Simulation summary

compound, symmetry, system, theory, Bader charge of one Ge atom 4.8 Å from the defect center [e], Bader charge of one Ge atom 5.0 Å from the defect center [e], Bader charge of one Ge atom 5.3 Å from the defect center [e]
diamond-cubic Ge, Fd-3m, "As on Ge's site next to interstitial O, at the measured lattice, charge +1", DFT (r2SCAN), 0.00, -0.02, 0.00